AlGe2Sb (No. 122), (001) biaxial strain, ε = -0.8% by CHGNet 0.3.0 (machine-learned potential) (remark: doubtful: it relaxed to a cell whose proportions differ from the given one's by over 8%) => strain-induced change in total energy 0.352 meV per atom, half-trace of the in-plane stress tensor (compression negative) -0.309 GPa
ordered HgGeP1.5As0.5 (No. 5) by N12 => average volume per atom 22.7 A^3/atom
SrTiP2O8 (C2/m) by DD-RSH-CAM => computed band-gap energy 6.66 eV [experiment: SrTiP2O8 (phase not stated): optical gap 3.6 eV (UV absorption edge, UV-Vis absorption)]
HgP2 (No. 33), under uniaxial strain of -1.5% in the [001] direction by PBEsol => static εr 16.1
LaTeO3F (No. 2), under uniaxial strain of -0.5% in the [100] direction by r²SCAN => longest center-to-vertex distance in the Te coordination polyhedron 1.884 angstrom
ordered CsK0.5Rb0.5Te (No. 115) by r²SCAN => average volume per atom 55.0 A^3/atom
delafossite PdCoO2 (R-3m), -0.8% biaxial strain in the (10-10) plane by r²SCAN => electronic DOS in a window of about ±0.2 eV centered on the Fermi energy 0.117 states/eV per atom, strain-induced change in total energy 2.007 meV per atom, half-trace of the in-plane stress tensor (compression negative) -4.052 GPa
Cd6SSeTe4 (No. 156) by Stillinger-Weber (force field) => compression modulus 47 GPa